Calculated properties

When AlN (wurtzite), Mg content 12.5% and Zr content 12.5% of cation sites (stress-free, one quasi-random Al36Mg6Zr6N48 cell, single domain) is calculated with hybrid DFT (HSE06) (remark: not checked against measurements), the e33 is 2.47 C/m2, the e31 is -0.74 C/m2, the e15 is -0.27 C/m2 and the effective thin-film piezoelectric coefficient e31,f is -1.97 C/m2.
When HfO₂ in the polar orthorhombic Pca2₁ phase with Al on 6.25% of the cation sublattice, layered by filling adjacent cation planes ⊥ b in turn, and charge-compensating vacancies on 1.56% of O sites (stress-free, Hf30Al2O63 cell, single domain, axis 1 the long one and 3 along the polarization as counted from fluorite) is calculated with DFT (r2SCAN) (remark: not checked against measurements), the e33 is -1.58 C/m2, the e31 is -2.47 C/m2, the e32 is -1.49 C/m2, the e15 is -0.39 C/m2 and the e24 is 0.62 C/m2.
We ran DFT (r2SCAN) on wurtzite Al0.75Sc0.25N with Y on 8.33% of the cation sites ((0001) film at 0% biaxial strain, one quasi-random Al32Sc12Y4N48 cell, single domain) (remark: not checked against measurements) and found that its e33 is 2.31 C/m2, its e31 is -0.71 C/m2, its e15 is -0.29 C/m2 and its effective thin-film piezoelectric coefficient e31,f is -2.00 C/m2.
When wurtzite AlN with Sc on 27.1% of the cation sites ((0001) film at +1% biaxial strain, one quasi-random Al35Sc13N48 cell, single domain) is calculated with DFT (r2SCAN) (remark: not checked against measurements), the e33 is 2.49 C/m2, the e31 is -0.66 C/m2, the e15 is -0.18 C/m2 and the effective thin-film piezoelectric coefficient e31,f is -2.10 C/m2.
When wurtzite GaN with Mg on 8.33% of the cation sites and Hf on 8.33% of the cation sites ((0001) film at +2% biaxial strain, one quasi-random Ga40Mg4Hf4N48 cell, single domain) is calculated with DFT (LDA) (remark: not checked against measurements), the e33 is 1.63 C/m2, the e31 is -0.36 C/m2, the e15 is -0.21 C/m2 and the effective thin-film piezoelectric coefficient e31,f is -0.94 C/m2.
We ran r2SCAN+rVV10 on polar orthorhombic (Pca21) Hf0.5Zr0.5O2 with Ga on 12.5% of the cation sites and compensating vacancies on 3.12% of the O sites ((111) film at +2% biaxial strain, one quasi-random Hf14Zr14Ga4O62 cell, single domain, axis 1 the long one and 3 along the polarization as counted from fluorite) (remark: not checked against measurements; the polar phase is strongly distorted) and found that its e33 is -1.53 C/m2, its e31 is -1.78 C/m2, its e32 is -1.69 C/m2, its e15 is -0.21 C/m2 and its e24 is 0.87 C/m2.
When oxygen-doped wurtzite GaN (12.5% of the anion sites) with 4.17% compensating cation vacancies (stress-free, Ga46N42O6 cell, single domain) is calculated with r2SCAN+rVV10 (remark: not checked against measurements), the e33 is 0.81 C/m2, the e31 is -0.44 C/m2, the e15 is -0.32 C/m2 and the effective thin-film piezoelectric coefficient e31,f is -0.64 C/m2.
We ran DFT-PBEsol on calcium-doped wurtzite Zn₀.₆₇Mg₀.₃₃O (4.17% of cation sites) (stress-free, one quasi-random Zn30Mg16Ca2O48 cell, single domain) (remark: not checked against measurements) and found that its e33 is 1.47 C/m2, its e31 is -0.63 C/m2, its e15 is -0.45 C/m2 and its effective thin-film piezoelectric coefficient e31,f is -1.50 C/m2.
When polar o-ZrO₂ co-doped on the cation sublattice with La (6.25%) and Ta (6.25%) (stress-free, one quasi-random Zr28La2Ta2O64 cell, single domain, axis 1 the long one and 3 along the polarization as counted from fluorite) is calculated with r2SCAN+rVV10 (remark: not checked against measurements), the e33 is -1.92 C/m2, the e31 is -1.96 C/m2, the e32 is -1.88 C/m2, the e15 is -0.27 C/m2 and the e24 is 0.77 C/m2.
When polar o-HfO₂ co-doped on the cation sublattice with Sc (12.5%) and Ta (12.5%) (stress-free, one quasi-random Hf24Sc4Ta4O64 cell, single domain, axis 1 the long one and 3 along the polarization as counted from fluorite) is calculated with DFT (LDA) (remark: not checked against measurements), the e33 is -1.45 C/m2, the e31 is -1.46 C/m2, the e32 is -1.42 C/m2, the e15 is -0.22 C/m2 and the e24 is 0.70 C/m2.
We ran DFT (r2SCAN) on the polar o-phase of Hf₀.₅Zr₀.₅O₂ (Pca2₁) ((111) film at -3% biaxial strain, one quasi-random Hf16Zr16O64 cell, single domain, axis 1 the long one and 3 along the polarization as counted from fluorite) (remark: not checked against measurements) and found that its e33 is -2.08 C/m2, its e31 is -1.28 C/m2, its e32 is -1.88 C/m2, its e15 is -0.15 C/m2 and its e24 is 0.79 C/m2.
We ran DFT-PBEsol on wurtzite AlN with Dy on 16.7% of the cation sites (stress-free, one quasi-random Al40Dy8N48 cell, single domain) (remark: not checked against measurements) and found that its e33 is 1.81 C/m2, its e31 is -0.74 C/m2, its e15 is -0.39 C/m2 and its effective thin-film piezoelectric coefficient e31,f is -1.52 C/m2.
We ran DFT (LDA) on polar o-HfO₂ with 12.5% of the cations replaced by Bi and 3.12% of the O sites left vacant as compensation (stress-free, one quasi-random Hf28Bi4O62 cell, single domain, axis 1 the long one and 3 along the polarization as counted from fluorite) (remark: not checked against measurements) and found that its e33 is -1.74 C/m2, its e31 is -1.78 C/m2, its e32 is -1.83 C/m2, its e15 is -0.62 C/m2 and its e24 is 0.66 C/m2.
When Pca2_1 ZrO₂:(Al,Y) with 3.12% Al and 3.12% Y on the cation sublattice and 1.56% charge-compensating V_O on the O sublattice (stress-free, one quasi-random Zr30AlYO63 cell, single domain, axis 1 the long one and 3 along the polarization as counted from fluorite) is calculated with DFT (LDA) (remark: not checked against measurements), the e33 is -1.79 C/m2, the e31 is -1.15 C/m2, the e32 is -1.66 C/m2, the e15 is -0.11 C/m2 and the e24 is 0.87 C/m2.
When Pca2_1 ZrO₂:(Y,Ti) with 12.5% Y and 6.25% Ti on the cation sublattice and 3.12% charge-compensating V_O on the O sublattice (stress-free, one quasi-random Zr26Y4Ti2O62 cell, single domain, axis 1 the long one and 3 along the polarization as counted from fluorite) is calculated with DFT-PBEsol (remark: not checked against measurements; the polar phase is strongly distorted), the e33 is -0.54 C/m2, the e31 is -0.30 C/m2, the e32 is -0.57 C/m2, the e15 is 0.03 C/m2 and the e24 is 0.86 C/m2.
We ran r2SCAN+rVV10 on polar o-Hf₀.₅Zr₀.₅O₂ with 3.12% of the cations replaced by Sr and 1.56% of the O sites left vacant as compensation ((001) film at -2% biaxial strain, one quasi-random Zr16Hf15SrO63 cell, single domain, axis 1 the long one and 3 along the polarization as counted from fluorite) (remark: not checked against measurements) and found that its e33 is -0.97 C/m2, its e31 is -0.75 C/m2, its e32 is -1.83 C/m2, its e15 is -0.04 C/m2 and its e24 is 0.73 C/m2.
We ran hybrid DFT (HSE06) on wurtzite ZnO:In with 12.5% cation-site substitution and 6.25% of cation sites vacant for charge compensation (stress-free, one quasi-random Zn39In6O48 cell, single domain) (remark: not checked against measurements) and found that its e33 is 1.33 C/m2, its e31 is -0.39 C/m2, its e15 is -0.33 C/m2 and its effective thin-film piezoelectric coefficient e31,f is -1.09 C/m2.
We ran DFT-PBEsol on magnesium-doped wurtzite BeO (4.17% of cation sites) (stress-free, one quasi-random Be46Mg2O48 cell, single domain) (remark: not checked against measurements) and found that its e33 is 0.55 C/m2, its e31 is -0.28 C/m2, its e15 is -0.12 C/m2 and its effective thin-film piezoelectric coefficient e31,f is -0.40 C/m2.
We ran DFT-PBEsol on wurtzite Al₀.₇₅Sc₀.₂₅N:Hf with 6.25% cation-site substitution and 2.08% of cation sites vacant for charge compensation ((0001) film at -1% biaxial strain, one quasi-random Al32Sc12Hf3N48 cell, single domain) (remark: not checked against measurements) and found that its e33 is 2.69 C/m2, its e31 is -0.73 C/m2, its e15 is -0.29 C/m2 and its effective thin-film piezoelectric coefficient e31,f is -2.38 C/m2.
When polar o-ZrO₂ co-doped on the cation sublattice with La (6.25%) and Ta (6.25%) ((001) film at +2% biaxial strain, one quasi-random Zr28La2Ta2O64 cell, single domain, axis 1 the long one and 3 along the polarization as counted from fluorite) is calculated with DFT-PBEsol (remark: not checked against measurements), the e33 is -2.41 C/m2, the e31 is -3.48 C/m2, the e32 is -2.29 C/m2, the e15 is -0.64 C/m2 and the e24 is 0.57 C/m2.
When wurtzite ZnO with Li on 16.7% of the cation sites and B on 16.7% of the cation sites (stress-free, one quasi-random Zn32Li8B8O48 cell, single domain) is calculated with DFT (LDA) (remark: not checked against measurements), the e33 is 1.20 C/m2, the e31 is -0.52 C/m2, the e15 is -0.39 C/m2 and the effective thin-film piezoelectric coefficient e31,f is -1.15 C/m2.
We ran DFT (LDA) on wurtzite AlN with In on 8.33% of the cation sites ((0001) film at 0% biaxial strain, one quasi-random Al44In4N48 cell, single domain) (remark: not checked against measurements) and found that its e33 is 1.55 C/m2, its e31 is -0.65 C/m2, its e15 is -0.38 C/m2 and its effective thin-film piezoelectric coefficient e31,f is -1.13 C/m2.
We ran DFT-PBEsol on wurtzite Al₀.₆₇Sc₀.₃₃N carrying Si on the cation sublattice at 2.08% site occupancy and C on the anion sublattice at 2.08% site occupancy (stress-free, one quasi-random Al31Sc16SiCN47 cell, single domain) (remark: not checked against measurements) and found that its e33 is 2.72 C/m2, its e31 is -0.80 C/m2, its e15 is -0.24 C/m2 and its effective thin-film piezoelectric coefficient e31,f is -2.73 C/m2.
When antimony-doped wurtzite AlN (8.33% of cation sites) (stress-free, one quasi-random Al44Sb4N48 cell, single domain) is calculated with DFT (r2SCAN) (remark: not checked against measurements), the e33 is 0.74 C/m2, the e31 is -0.49 C/m2, the e15 is -0.09 C/m2 and the effective thin-film piezoelectric coefficient e31,f is -0.70 C/m2.
We ran hybrid DFT (HSE06) on polar orthorhombic (Pca21) HfO2 with Er on 6.25% of the cation sites and compensating vacancies on 1.56% of the O sites (stress-free, one quasi-random Hf30Er2O63 cell, single domain, axis 1 the long one and 3 along the polarization as counted from fluorite) (remark: not checked against measurements) and found that its e33 is -1.19 C/m2, its e31 is -1.61 C/m2, its e32 is -1.33 C/m2, its e15 is -0.26 C/m2 and its e24 is 0.51 C/m2.
When lanthanum-doped wurtzite Al₀.₆₇Sc₀.₃₃N (2.08% of cation sites) (stress-free, one quasi-random Al31Sc16LaN48 cell, single domain) is calculated with hybrid DFT (HSE06) (remark: not checked against measurements), the e33 is 2.56 C/m2, the e31 is -0.68 C/m2, the e15 is -0.29 C/m2 and the effective thin-film piezoelectric coefficient e31,f is -2.30 C/m2.
We ran DFT (r2SCAN) on polar o-ZrO₂ with 12.5% of the cations replaced by Ti ((111) film at 0% biaxial strain, one quasi-random Zr28Ti4O64 cell, single domain, axis 1 the long one and 3 along the polarization as counted from fluorite) (remark: not checked against measurements) and found that its e33 is -2.65 C/m2, its e31 is -4.67 C/m2, its e32 is -3.24 C/m2, its e15 is -0.63 C/m2 and its e24 is 0.70 C/m2.
We ran DFT (r2SCAN) on wurtzite AlN with Zn on 16.7% of the cation sites and Si on 16.7% of the cation sites ((0001) film at -2% biaxial strain, one quasi-random Al32Zn8Si8N48 cell, single domain) (remark: not checked against measurements) and found that its e33 is 0.83 C/m2, its e31 is -0.65 C/m2, its e15 is -0.43 C/m2 and its effective thin-film piezoelectric coefficient e31,f is -0.86 C/m2.
We ran DFT (LDA) on polar orthorhombic (Pca21) ZrO2 with Lu on 6.25% of the cation sites and compensating vacancies on 1.56% of the O sites ((111) film at 0% biaxial strain, one quasi-random Zr30Lu2O63 cell, single domain, axis 1 the long one and 3 along the polarization as counted from fluorite) (remark: not checked against measurements) and found that its e33 is -1.48 C/m2, its e31 is -0.74 C/m2, its e32 is -1.54 C/m2, its e15 is -0.09 C/m2 and its e24 is 0.78 C/m2.
We ran r2SCAN+rVV10 on oxygen-deficient, yttrium-doped HfO₂ in the polar Pca21 structure (compensating vacancies on 1.56% of O sites, dopants on 6.25% of cation sites and filling adjacent cation layers one by one along the c axis) (stress-free, Hf30Y2O63 cell, single domain, axis 1 the long one and 3 along the polarization as counted from fluorite) (remark: not checked against measurements) and found that its e33 is -1.39 C/m2, its e31 is -1.37 C/m2, its e32 is -1.48 C/m2, its e15 is -0.17 C/m2 and its e24 is 0.61 C/m2.
We ran DFT (r2SCAN) on polar o-HfO₂ with 3.12% of the cations replaced by Ba and 1.56% of the O sites left vacant as compensation ((001) film at +1% biaxial strain, one quasi-random Hf31BaO63 cell, single domain, axis 1 the long one and 3 along the polarization as counted from fluorite) (remark: not checked against measurements) and found that its e33 is -1.66 C/m2, its e31 is -2.66 C/m2, its e32 is -1.83 C/m2, its e15 is -0.52 C/m2 and its e24 is 0.41 C/m2.
When Sc-doped wurtzite AlN with Sc on 25% of cation sites, confined to alternate (0001) planes (stress-free, Al36Sc12N48 cell, single domain) is calculated with r2SCAN+rVV10, the e33 is 1.87 C/m2, the e31 is -0.62 C/m2, the e15 is -0.31 C/m2 and the effective thin-film piezoelectric coefficient e31,f is -1.49 C/m2.